Calculated properties

We ran HSE06 on the neutral tantalum self-interstitial in TaP (space group I4<sub>1</sub>md) (36-atom supercell) and found that its calculated highest occupied to lowest unoccupied eigenvalue gap is 0.000 eV.

We ran r2SCAN+D3(BJ) on antimony incorporated on the arsenic sublattice in Ga<sub>4</sub>N<sub>2</sub>PAs (space group Amm2) (1 out of 6) and found that its calculated highest occupied to lowest unoccupied eigenvalue gap is 0.000 eV.

When iron incorporated on the manganese sublattice in cubic perovskite CsMnCl<sub>3</sub> (1 out of 8) is calculated with HSE06, the calculated highest occupied to lowest unoccupied eigenvalue gap is 3.951 eV, the net spin magnetic moment per cell is 1 μB and the largest local spin magnetic moment μ<sub>spin</sub> is 4.531 μB.

We ran PBEsol on arsenic incorporated on the copper sublattice (site 1 of 2) in kesterite Cu<sub>2</sub>ZnSnS<sub>4</sub> (1 out of 8) and found that its calculated highest occupied to lowest unoccupied eigenvalue gap is 0.169 eV.

We ran PBEsol on Co substituting for In in InGaZnO4 (space group R3m) (1 in 4) and found that its calculated highest occupied to lowest unoccupied eigenvalue gap is 0.520 eV.

When Fe substituting for Pt in Ba3PtO4 (space group I4/mmm) (1 in 4) is calculated with HSE06, the calculated highest occupied to lowest unoccupied eigenvalue gap is 1.874 eV, the net spin magnetic moment per cell is 2 μB and the largest local spin magnetic moment μ<sub>spin</sub> is 2.128 μB.

When P substituting for O (next to 1 In and 2 Ta) in wolframite InTaO4 (space group P2/c) (3.12% P) is calculated with N12, the calculated highest occupied to lowest unoccupied eigenvalue gap is 0.746 eV.

When iron incorporated on the manganese sublattice in PdBi<sub>2</sub>MnO<sub>6</sub> (space group R3) (1 out of 4) is calculated with WC (remark: not the ground state; doubtful: the moment doesn't fit the electron count, so bands are partly filled on this k-mesh), the calculated highest occupied to lowest unoccupied eigenvalue gap is 0.000 eV.